## Cu2SiS3 in Cmc21
r2SCANh results
computed band gap: 2.28 eV
observed: Cu2SiS3 (phase not stated): band gap 2.56 eV

## Ba2MnInO5 in Ima2
r2SCAN+U results
computed band gap: 1.14 eV

## Li2BaCdAs2 in P2/m
r²SCAN results
computed band gap: 0.78 eV

## alpha-FeF3
r2SCANh results
computed band gap: 4.65 eV

## Mg2HgTl in P63/mmc
r²SCAN results
computed band gap: 0.00 eV

## MnAs2 in Pa-3
r²SCAN results
computed band gap: 0.00 eV

## Rb3BP2 in C2/c
DD-RSH-CAM with spin-orbit coupling results
computed band gap: 3.23 eV

## Rb2CuInCl6 in R-3m
HSE06 results
computed band gap: 1.92 eV

## BaCaP2S6 in P21
PBE results
computed band gap: 2.99 eV

## B2 KCl in Pm-3m
DD-RSH-CAM results
computed band gap: 8.73 eV
observed: KCl (phase not stated): band gap 8.5 eV (77 K)

## Li2LuScTe4 in P-3m1
r2SCAN+rVV10 results
computed band gap: 0.93 eV

## SbAsO4 in P21/m
PBE results
computed band gap: 3.22 eV

## Cs3Sc2Cl9 in R3m
HSE06 results
computed band gap: 5.25 eV

## CsInTe2 in I4/mcm
PBE results
computed band gap: 1.24 eV
observed: band gap 2.16 eV

## CsMnCl4 in R-3
r²SCAN results
computed band gap: 1.65 eV

## Cu4CrTeBr6 in I-4m2
r2SCAN+U results
computed band gap: 0.00 eV

## FeGe4P4 in P1
HSE06 results
computed band gap: 1.69 eV

## Cs4Be2TeS3 in Pmc21
HSEsol results
computed band gap: 3.17 eV

## NiCr2Se4 in C2/m
r2SCAN+rVV10 results
computed band gap: 0.20 eV

## RaBaTi2Se6 in Pmn21
HSEsol results
computed band gap: 0.23 eV

## GeTe in P213
HSEsol results
computed band gap: 0.44 eV
observed: GeTe (R3m): optical gap 0.8 eV (crystalline, approximate absorption edge, probably Burstein-shifted above the true gap)

## La2TeBr2 in P-3m1
r2SCAN+rVV10 results
computed band gap: 0.00 eV

## NaLi5B2N4 in P-1
r²SCAN results
computed band gap: 3.50 eV

## NaAlSiS4 in I222
HSEsol results
computed band gap: 4.32 eV

## KTaS3 in Pnma
HSE06 results
computed band gap: 1.62 eV

## PbGeO4 in Cmmm
r²SCAN results
computed band gap: 0.00 eV

## wurtzite CdS in P63mc
r2SCANh results
computed band gap: 2.22 eV
observed: band gap 2.45 eV (wurtzite)

## defect chalcopyrite CdAl2Te4
HSE06 results
computed band gap: 2.52 eV

## KInAt4 in Pnna
r²SCAN results
computed band gap: 1.74 eV

## Gd2AuScO6 in P-1
r²SCAN results
computed band gap: 2.16 eV

## Ba2LaI7 in R-3m
r²SCAN results
computed band gap: 3.30 eV

## MoSn2 in P6222
r²SCAN results
computed band gap: 0.00 eV